A Cd-for-Ag substitution (Cd_Ag) (site 1 of 4) in monoclinic Ag5Al7 in #6 (1 in every 10 substituted) was studied in GAM, where its density of states within about 0.4 eV of the Fermi level equals 0.371 states/eV per atom.
Within r²SCAN, a Co-for-Al substitution (Co_Al) (site 3 of 3) in orthorhombic FeAl6 in #63 (1 in every 24 substituted) is found to have a density of states within about 0.4 eV of the Fermi level of 0.340 states/eV per atom.
In substituting for Zr (site 1 of 2) in HfZrSe2Te2 in P3m1 (1 in 6) was studied in vdW-DF3-opt2, where its density of states within about 0.4 eV of the Fermi level equals 0.261 states/eV per atom.
Within AM05, an Y-for-Hf substitution (Y_Hf) (12-fold site) in tetragonal Hf5Te4 in #87 (Y doping level: 6.67%) is found to have a density of states within about 0.4 eV of the Fermi level of 0.605 states/eV per atom.
Within N12-SX, a Mg-for-Ag substitution (Mg_Ag) (site 2 of 4) in trigonal Ag4Cu5 in #156 (Mg doping level: 25%) is found to have a density of states within about 0.4 eV of the Fermi level of 0.239 states/eV per atom.
Within HSE06+D3(BJ), a neutral missing S atom (Va_S) (site 2 of 4) in orthorhombic Ta2WVS8 in #44 (supercell size: 24 atoms) is found to have a density of states within about 0.4 eV of the Fermi level of 0.353 states/eV per atom.
Within r²SCAN+rVV10, a Co-for-Ni substitution (Co_Ni) in tetragonal SrNiGe3 in #107 (1 in every 5 substituted) is found to have a density of states within about 0.4 eV of the Fermi level of 0.333 states/eV per atom.
Within GGA-PBEsol, Al substituting for Sn (site 1 of 3) in Sn3Ge5 in Pmm2 (1 in 12) is found to have a density of states within about 0.4 eV of the Fermi level of 0.150 states/eV per atom.
A neutral missing N atom (v_N) (site 1 of 2) in tetragonal Al5N4P in #119 (supercell size: 50 atoms) was studied in HSE, where its density of states within about 0.4 eV of the Fermi level equals 0.090 states/eV per atom.
A Sn-for-In substitution (Sn_In) (site 2 of 2) in rhombohedral ordered In0.75Al0.25As in #166 (1 in every 12 substituted) was studied in GGA-PBEsol, where its density of states within about 0.4 eV of the Fermi level equals 0.454 states/eV per atom.
A neutral missing O atom (v_O) in tetragonal Ba2SrMgO in #123 (supercell size: 30 atoms) was studied in r²SCAN, where its density of states within about 0.4 eV of the Fermi level equals 0.819 states/eV per atom.
monoclinic Fe6NiPtB8 in #5 was studied in LDA, where its density of states within about 0.4 eV of the Fermi level equals 0.651 states/eV per atom, its spin polarisation near the Fermi level equals -53.52 % and its largest spin moment on one atom equals 1.270 μB.
Within GGA-PBEsol, triclinic Ba3CoC4 in #2 is found to have a density of states within about 0.4 eV of the Fermi level of 0.461 states/eV per atom.
Within r²SCAN+SOC, an Ag-for-Au substitution (Ag_Au) in tetragonal Ca4AuBi3 in #123 (1 in every 4 substituted) (remark: doubtful) is found to have a density of states within about 0.4 eV of the Fermi level of 0.316 states/eV per atom.
A neutral S-on-Te antisite defect (S_Te) in rhombohedral ordered ScTe0.5S0.5 in #160 (supercell size: 28 atoms) was studied in HSE (remark: doubtful: the average over energy may be far from the value at the Fermi level itself, and can even change the other way), where its density of states within about 0.4 eV of the Fermi level equals 0.290 states/eV per atom.
Within HSE, HfRhNiZn in I-4m2 is found to have a density of states within about 0.4 eV of the Fermi level of 0.290 states/eV per atom.
Within N12, Pt substituting for Ru in filled skutterudite LaRu4As12 in Im-3 (1 in 8) is found to have a density of states within about 0.4 eV of the Fermi level of 0.204 states/eV per atom.
CaY6Se8 in Fm-3m was studied in MS0 (remark: doubtful), where its density of states within about 0.4 eV of the Fermi level equals 0.390 states/eV per atom.
Within HSE, a neutral missing C atom (v_C) (site 1 of 2) in rhombohedral Ti5C4O in #166 (supercell size: 40 atoms) is found to have a density of states within about 0.4 eV of the Fermi level of 0.258 states/eV per atom.
Ga substituting for Zn in Ti2RuZn in P4/mmm (1 in 8) was studied in HSE, where its density of states within about 0.4 eV of the Fermi level equals 0.311 states/eV per atom.
Within HISS, ZrPdSb in Pnma is found to have a density of states within about 0.4 eV of the Fermi level of 0.346 states/eV per atom.
Within HSE, a Ta-for-Fe substitution (Ta_Fe) in L12 Fe3Ge (1 in every 24 substituted) is found to have a density of states within about 0.4 eV of the Fermi level of 0.312 states/eV per atom, a spin polarisation near the Fermi level of -36.26 %, a net spin moment of the cell of 63.87 μB and a largest spin moment on one atom of 3.058 μB.
A Hf-for-Y substitution (Hf_Y) (next to 5 P and 1 Se) in tetragonal Y4P3Se in #139 (1 in every 16 substituted) was studied in GGA-PBEsol, where its density of states within about 0.4 eV of the Fermi level equals 0.249 states/eV per atom.
Within SOGGA, monoclinic Zr4GaGe7 in #5 is found to have a density of states within about 0.4 eV of the Fermi level of 0.240 states/eV per atom.